Formula; Theory; Transition-state Nb–C bond length for the bond being broken [Å]; Absolute value of the transition-state imaginary frequency, frozen slab [cm^-1]; q_Bader(ads) at the TS [e]; ΔE_ZPE‡ for the forward reaction [eV]
reaction NbCp(CO)4* → NbCp(CO)3* + CO* on Si-terminated NbSi2(10-12); rev-vdW-DF2; 2.87; 163; -1.45; -0.03